rev-vdW-DF2 gives the elementary step RhH(PF₃)₄* → Rh(PF₃)₄* + H* on the Si-terminated (011) surface of MnP-type RhSi (axes b < a < c) a length of the breaking Rh-H bond in the transition state of 2.00 angstrom, a transition-state imaginary-mode wavenumber with immobile slab atoms, sign dropped of 340 cm⁻¹, a net charge on the adsorbate at the saddle point (Bader partitioning) of -0.40 e and a zero-point energy correction to the forward activation energy of -0.08 eV.
rev-vdW-DF2 predicts that the reaction RhHCl2* → RhCl2* + H* on Al/Rh-terminated RhAl(110) has a length of the breaking Rh-H bond in the transition state of 1.97 angstrom, a transition-state imaginary-mode wavenumber with immobile slab atoms, sign dropped of 508 cm⁻¹, a net charge on the adsorbate at the saddle point (Bader partitioning) of -1.65 e and a zero-point energy correction to the forward activation energy of -0.07 eV.